{"compound": "neutral hydrolysis of the Si–H bond of SiGe in aqueous media (cluster model: Si(GeH3)3–H)", "system": "+3 explicit H2O, pure H2O, associative", "method": "PBE0-D3(BJ)/SMD//B3LYP-D4", "remark": "this method missed its lab check; in ωB97M-V/SMD it lies below a neighboring minimum, so is no barrier from that side", "Gibbs free energy of the first transition state (Si-O bond formation and 2 H transfers) relative to the separated reactants at 25 °C [kJ/mol]": 109.0}